Task: estimate the r2SCAN+U result for Bi2NiScO6 (space group Pc).
Answer: number of electrons in occupied 6s states per Bi atom 1.7, occupied Bi 6s band center relative to the valence band maximum -8.45 eV, number of electrons in occupied 6p states per Bi atom 1.3, occupied Bi 6p band center relative to the valence band maximum -4.13 eV, number of electrons in occupied 3d states per Ni atom 8.2 and occupied Ni 3d band center relative to the valence band maximum -2.99 eV

Task: estimate the r2SCAN meta-GGA result for Pt8Al2Si (space group C2/m).
Answer: width of the hyperbolic region 0.00 eV and interband ε_2 averaged over 800–2500 nm 47

Task: estimate the r2SCAN+U result for LiCo(SeO4)2 (space group C2/m).
Answer: number of electrons in occupied 3d states per Co atom 6.8, occupied Co 3d band center relative to the valence band maximum -4.79 eV, number of electrons in occupied 4p states per Se atom 1.4, occupied Se 4p band center relative to the valence band maximum -5.57 eV, number of electrons in occupied 2p states per O atom 4.9 and occupied O 2p band center relative to the valence band maximum -2.54 eV

Task: estimate the r2SCAN+U result for Cs3VOF5 (space group I4mm).
Answer: average Bader volume of Cs 35.2 Å3, average Bader volume of V 6.9 Å3, average Bader volume of O 17.6 Å3 and average Bader volume of F 15.9 Å3